Ga3AlP2As2 in Cm by DFT (PBE) → minimum distance between any two atoms 2.386 Å
Hg2P3Cl in C2/c, (001) surface, 7.5 Å film by DFT (PBEsol) → ionization energy 5.29 eV
tetragonal HfZrN2 in P4/mmm, (110)-oriented surface, thickness t = 11.3 Å by revPBE (remark: doubtful: it includes the strain energy of another functional's geometry) → surface energy γ 1.20 J/m2
rock salt ScSb in Fm-3m, (001)-oriented surface, thickness t = 11.8 Å by DFT (PBEsol) (remark: doubtful: it includes the strain energy of another functional's geometry) → surface energy γ 0.66 J/m2
C14 HfAl2 in P63/mmc, neutral Hf vacancy, 36-atom cell, Hf-rich by PET-OMat-S (machine-learned potential) → formation energy 2.73 eV
Sn3Si3N8 in Pm by HSEsol → computed max. energy gap near EF 2.826 eV, computed ε(lowest unoccupied) − ε(highest occupied) 2.826 eV
orthorhombic TiZrN2 in Pmmn, (100)-oriented surface, thickness t = 4.6 Å by DFT (PBE) → mean density of states in a window of roughly ±0.2 eV centred on EF 0.528 states/eV per atom
cubic TiCsF3 in Pm-3m, neutral Ti vacancy defect (VTi), periodic cell with 40 atoms by DFT (PBEsol) → total spin magnetic moment of the cell 10.02 μ_B, largest on-site spin moment 1.610 μ_B
rhombohedral SnZnCdGeO6 in R3 by DFT (PBEsol) (remark: doubtful: it relaxed to a cell whose proportions differ from the given one's by over 8%) → E_form -1.46 eV/atom
full-Heusler Ni2MnSb, (110)-oriented surface, thickness t = 6.2 Å by DFT-LDA → surface energy γ 1.41 J/m2
orthorhombic AlPtCoTi in Pmmm by r2SCAN meta-GGA → mean density of states in a window of roughly ±0.4 eV centred on EF 0.873 states/eV per atom
3R-MoSe2 in R3m, sheet, 3 layers by DFT-LDA (remark: doubtful) → ionization energy 5.10 eV